When an O atom (neighbours Ga at 1.94 Å (which has 5 O), Zn at 2.01 Å (4 O), In at 2.12 Å (5 O), In at 2.20 Å (5 O); 3.3 Å from the defect) at interstitial H (charge -1; as H on metal; nearest metals Zn at 1.6 Å, Zn at 1.7 Å, In at 3.2 Å, In at 3.4 Å and Zn at 3.4 Å) in low-density amorphous structure of InGaZnO₄ at 5.53 grams per cubic centimetre is calculated with HSE06 on r2SCAN geometries (remark: such values missed their lab check; a learned potential made the glass; usually not the lowest form at this charge), the quadrupole coupling C_Q of ¹⁷O is -2.17 MHz and the field-gradient asymmetry η is 0.65.

When an O atom (bonded to 3 Ga at 1.84 to 2.15 Å) in amorphous form of Ga₂O₃ (quenched structure 4, no defects) is calculated with LAK on r2SCAN geometries (remark: such values missed their lab check; a learned potential made the glass), the quadrupole coupling C_Q of ¹⁷O is 3.96 MHz.

We ran r2SCAN on an O atom (bonded to 1 In, 2 Ga and 1 Zn; to 1 In and 3 Ga without the defect; 2.59 Å from the defect) at an O vacancy holding one H (charge -1; as H on metal; the missing O was bonded to 1 In, 2 Ga and 1 Zn; nearest metals Zn at 1.5 Å, Ga at 1.8 Å, Ga at 2.1 Å, Zn at 2.6 Å and In at 3.6 Å) in amorphous In-Ga-Zn-O (In:Ga:Zn = 2:3:1) (remark: such values missed their lab check; a learned potential made the glass; metals trap two of the electrons, and in HSE06 such forms are almost never as stable as charge +1; the sign means little, as η is near 1) and found that its quadrupole coupling C_Q of ¹⁷O is 4.39 MHz and its field-gradient asymmetry η is 0.93.

When an O atom (bonded to 2 In, 1 Ga and 1 Zn; 3.62 Å from the defect) at interstitial H (charge -1; as a hydroxyl; nearest metals Zn at 2.3 Å, Ga at 2.4 Å, Ga at 2.4 Å, In at 2.8 Å and In at 2.9 Å) in amorphous In-Ga-Zn-O (In:Ga:Zn = 2:2:1) is calculated with LAK on r2SCAN geometries (remark: such values missed their lab check; a learned potential made the glass; it may ionize in a larger cell; metals trap two of the electrons, and in HSE06 such forms are almost never as stable as charge +1), the quadrupole coupling C_Q of ¹⁷O is 3.13 MHz.

We ran HSE06 on r2SCAN geometries on an O atom (bonded to 3 In and 1 Ga; 2.59 Å from the defect) at an O vacancy holding one H (charge -1; as H on metal; the missing O was bonded to 1 In, 2 Ga and 1 Zn; nearest metals Ga at 1.8 Å, In at 2.0 Å, In at 2.2 Å, Zn at 2.5 Å and In at 3.2 Å) in amorphous In-Ga-Zn-O (In:Ga:Zn = 1:2:1) (remark: such values missed their lab check; a learned potential made the glass; the structure isn't a minimum in HSE06; metals trap two of the electrons, and in HSE06 such forms are almost never as stable as charge +1) and found that its quadrupole coupling C_Q of ¹⁷O is 1.61 MHz.

When an O atom (bonded to 3 Ga and 1 Zn; 3.32 Å from the defect) at an O vacancy (charge 0; the missing O was bonded to 3 Ga; nearest metals Ga at 1.4 Å, Ga at 1.6 Å, Ga at 3.3 Å, Zn at 3.3 Å and Zn at 3.3 Å) in amorphous In-Ga-Zn oxide (In:Ga:Zn = 1:3:2) is calculated with r2SCAN (remark: such values missed their lab check; a learned potential made the glass), the quadrupole coupling C_Q of ¹⁷O is -3.22 MHz and the field-gradient asymmetry η is 0.19.

When an O atom (bonded to 1 In, 1 Ga and 2 Zn; 3.35 Å from the defect) at an O vacancy holding one H (charge +1; as H on metal; the missing O was bonded to 2 In and 2 Zn; nearest metals In at 1.9 Å, Zn at 2.5 Å, In at 2.6 Å, Zn at 3.0 Å and Zn at 3.4 Å) in amorphous In-Ga-Zn-O (In:Ga:Zn = 1:1:2) is calculated with HSE06 on r2SCAN geometries (remark: such values missed their lab check; a learned potential made the glass), the quadrupole coupling C_Q of ¹⁷O is 4.44 MHz.

We ran r2SCAN on an O atom (bonded to 2 In and 2 Zn; 2.11 Å from the defect) at an O vacancy holding two H (charge +2; as one H on metal and a hydroxyl; the missing O was bonded to 1 In and 3 Zn; nearest metals Zn at 2.0 Å, Zn at 2.3 Å, Zn at 2.4 Å, In at 2.4 Å and Zn at 3.2 Å) in amorphous In-Zn oxide (In:Zn = 1:3) (remark: such values missed their lab check; a learned potential made the glass) and found that its quadrupole coupling C_Q of ¹⁷O is -1.21 MHz and its field-gradient asymmetry η is 0.88.

When an O atom (bonded to 3 In and 1 Zn; 2.69 Å from the defect) at an O vacancy holding two H (charge +2; as one H on metal and a hydroxyl; the missing O was bonded to 3 In and 1 Zn; nearest metals Zn at 1.8 Å, In at 2.1 Å, In at 2.4 Å, In at 2.4 Å and Ga at 3.8 Å) in amorphous In-Ga-Zn oxide (In:Ga:Zn = 2:1:1) is calculated with r2SCAN (remark: such values missed their lab check; a learned potential made the glass), the quadrupole coupling C_Q of ¹⁷O is 2.76 MHz and the field-gradient asymmetry η is 0.35.

When an O atom (bonded to 2 In and 1 Ga at 1.86 to 2.07 Å) in amorphous In-Ga-Zn-O (In:Ga:Zn = 3:1:1) (quenched structure 1, no defects) is calculated with r2SCAN with semicore states (remark: such values missed their lab check; a learned potential made the glass), the quadrupole coupling C_Q of ¹⁷O is 3.64 MHz.

When an O atom (bonded to 1 In and 2 Ga at 1.83 to 2.11 Å) in amorphous In-Ga oxide (In:Ga = 1:1) (defect-free, quenched sample 4) is calculated with r2SCAN with semicore states (remark: such values missed their lab check; a learned potential made the glass), the quadrupole coupling C_Q of ¹⁷O is 2.88 MHz.

When an O atom (bonded to 1 In, 1 Ga and 1 Zn; 2.52 Å from the defect) at an O vacancy (charge 0; the missing O was bonded to 2 In, 1 Ga and 1 Zn; nearest metals In at 1.7 Å, Zn at 1.9 Å, In at 2.5 Å, Ga at 2.6 Å and Zn at 3.5 Å) in amorphous In-Ga-Zn oxide (In:Ga:Zn = 4:2:3) is calculated with HSE06 on r2SCAN geometries (remark: such values missed their lab check; a learned potential made the glass; it may ionize in a larger cell), the quadrupole coupling C_Q of ¹⁷O is 3.63 MHz.

We ran r2SCAN on an O atom (neighbours Ga at 1.82 Å (which has 4 O), Ga at 1.85 Å (5 O), Zn at 2.10 Å (5 O); 3.34 Å from the defect) at an O vacancy holding one H (charge +1; as H on metal; the missing O was bonded to 2 In and 2 Zn; nearest metals In at 2.1 Å, In at 2.3 Å, Zn at 2.5 Å, Zn at 3.1 Å and In at 3.7 Å) in amorphous In-Ga-Zn-O (In:Ga:Zn = 2:1:2) (remark: such values missed their lab check; a learned potential made the glass) and found that its quadrupole coupling C_Q of ¹⁷O is 3.86 MHz and its field-gradient asymmetry η is 0.29.

We ran HSE06 on r2SCAN geometries on an O atom (bonded to 4 Ga; 3.62 Å from the defect) at an O vacancy (charge 0; the missing O was bonded to 3 Ga; nearest metals Ga at 1.6 Å, Ga at 1.7 Å, Ga at 2.4 Å, Ga at 2.8 Å and Ga at 3.2 Å) in amorphous In-Ga-Zn-O (In:Ga:Zn = 1:4:1) (remark: such values missed their lab check; a learned potential made the glass) and found that its quadrupole coupling C_Q of ¹⁷O is 2.93 MHz.

We ran HSE06 on r2SCAN geometries on an O atom (bonded to 1 In and 3 Zn; 2.68 Å from the defect) at interstitial H (charge -1; as H on metal; nearest metals Ga at 1.6 Å, Zn at 1.9 Å, Zn at 2.6 Å, Ga at 2.7 Å and Ga at 3.1 Å) in amorphous In-Ga-Zn-O (In:Ga:Zn = 1:3:6) (remark: such values missed their lab check; a learned potential made the glass; usually not the lowest form at this charge) and found that its quadrupole coupling C_Q of ¹⁷O is 2.54 MHz.

When an O atom (bonded to 3 In; 3.15 Å from the defect) at an O vacancy holding two H (charge +2; as one H on metal and a hydroxyl; the missing O was bonded to 4 In; nearest metals In at 2.1 Å, In at 2.2 Å, In at 2.3 Å, In at 2.3 Å and In at 3.4 Å) in amorphous In-Ga-Zn-O (In:Ga:Zn = 10:1:1) is calculated with HSE06 on r2SCAN geometries (remark: such values missed their lab check; a learned potential made the glass), the quadrupole coupling C_Q of ¹⁷O is 3.99 MHz.